Simulation summary

HfO2 [P21/c], baddeleyite structure, axes a < b < c, β = 100°, in compression along [010], other stresses relaxed / r2SCAN / smallest eigenvalue ρv² of the acoustic tensor under 8% compressive strain 63.0 GPa / smallest eigenvalue ρv² of the acoustic tensor under 9% compressive strain 52.5 GPa
TiN [Fm-3m], under a constant hydrostatic pressure of 8 GPa, in shear on (110) along [1-10], other stresses relaxed, stress and strain counted from the hydrostatic state / r2SCAN / minimum eigenvalue of the acoustic tensor at 10.5% shear strain 128.5 GPa
AlN [No. 186], wurtzite phase, (11-20) biaxial tension, equal in-plane strains, zero stress normal to the plane / r2SCAN / stiffness of the softest long-wavelength acoustic mode at 14% biaxial strain 39.3 GPa
Al2O3 [R-3c], corundum-type structure, in tension along [2-1-13], other stresses relaxed / r2SCAN / minimum eigenvalue of the acoustic tensor at 8.8% tensile strain 31.9 GPa
Ta [Im-3m], under a constant hydrostatic pressure of 4 GPa, in tension along [111], other stresses relaxed, stress and strain counted from the hydrostatic state / r2SCAN (remark: the structure may change to another form before the highest stress) / minimum eigenvalue of the acoustic tensor at 20% tensile strain 23.3 GPa
Si₃N₄ [No. 176], structure type β-Si₃N₄, shear loading on (01-10) parallel to [0001], other σ_ij = 0 / r2SCAN / minimum eigenvalue of the acoustic tensor at 23.1% shear strain 36.4 GPa
Ge [No. 227], sheared along [11-2] on the (111) plane with hydrostatic pressure held at 4 GPa, remaining stresses relaxed, stress and strain referenced to the hydrostatically compressed crystal / r2SCAN / minimum eigenvalue of the acoustic tensor at 21% shear strain 7.1 GPa
SiC [No. 186], 4H, tensile loading ∥ [0001], uniaxial stress state / r2SCAN / minimum eigenvalue of the acoustic tensor at 12.5% tensile strain 110.3 GPa
WSi₂ [No. 139], C11b, shear along [1-11] on (110) superimposed on a constant 4 GPa hydrostatic pressure, remaining stresses relaxed, stress and strain zeroed at the hydrostatic state / r2SCAN / minimum eigenvalue of the acoustic tensor at 21% shear strain 39.6 GPa
Ru [No. 194], under uniaxial strain perpendicular to (11-20), in-plane lattice parameters fixed / r2SCAN / minimum eigenvalue of the acoustic tensor at 9% tensile strain 92.0 GPa
Cu [Fm-3m], in uniaxial strain normal to (110), lateral lattice held / r2SCAN / minimum eigenvalue of the acoustic tensor at 12% tensile strain 1.7 GPa
AlRu [No. 221], pure shear stress on the (112) plane in the [11-1] direction / r2SCAN (remark: run without spin, though a magnetic state lies lower at the highest stress; past the first instability in r2SCAN) / minimum eigenvalue of the acoustic tensor at 21% shear strain 34.2 GPa / minimum eigenvalue of the acoustic tensor at 24.5% shear strain 10.8 GPa
Mo [Im-3m], in compression along [100], other stresses relaxed / r2SCAN / smallest eigenvalue ρv² of the acoustic tensor under 10% compressive strain 22.0 GPa
Al [No. 225], pure shear stress on the (001) plane in the [110] direction / r2SCAN / minimum eigenvalue of the acoustic tensor at 14% shear strain 16.8 GPa / minimum eigenvalue of the acoustic tensor at 17.5% shear strain 9.0 GPa
GaAs [No. 216], under uniaxial tension along [210], all other stress components relaxed / r2SCAN / minimum eigenvalue of the acoustic tensor at 20% tensile strain 7.4 GPa
TaN [No. 187], WC structure, uniaxial tensile stress along [2-1-10] superimposed on a constant 2 GPa hydrostatic tension, stress and strain measured from the hydrostatically prestressed state / r2SCAN / minimum eigenvalue of the acoustic tensor at 20% tensile strain 49.2 GPa
W [No. 229], pure shear stress on the (112) plane in the [11-1] direction / r2SCAN (remark: past the first instability in r2SCAN) / minimum eigenvalue of the acoustic tensor at 31.5% shear strain -11.6 GPa
Si [Fd-3m], under a constant hydrostatic pressure of 8 GPa, in tension along [100], other stresses relaxed, stress and strain counted from the hydrostatic state / r2SCAN (remark: past the first instability in r2SCAN) / minimum eigenvalue of the acoustic tensor at 22.5% tensile strain -5.4 GPa
Rh [Fm-3m], under a constant hydrostatic pressure of 8 GPa, in tension along [100], other stresses relaxed, stress and strain counted from the hydrostatic state / r2SCAN (remark: run without spin, though a magnetic state lies lower at the highest stress; past the first instability in r2SCAN) / minimum eigenvalue of the acoustic tensor at 12.5% tensile strain 69.0 GPa / minimum eigenvalue of the acoustic tensor at 15% tensile strain 40.4 GPa / minimum eigenvalue of the acoustic tensor at 25% tensile strain 12.9 GPa
CaF2 [Fm-3m], fluorite-type structure, in tension along [100], other stresses relaxed / r2SCAN (remark: past the first instability in r2SCAN) / minimum eigenvalue of the acoustic tensor at 12.5% tensile strain 13.8 GPa / minimum eigenvalue of the acoustic tensor at 15% tensile strain 8.5 GPa / minimum eigenvalue of the acoustic tensor at 17.5% tensile strain 2.9 GPa / minimum eigenvalue of the acoustic tensor at 27.5% tensile strain -19.1 GPa / minimum eigenvalue of the acoustic tensor at 42.5% tensile strain -42.7 GPa
MoSi₂ [No. 139], C11b, [100](010) shear, all other σ_ij = 0 / r2SCAN / minimum eigenvalue of the acoustic tensor at 14% shear strain 106.2 GPa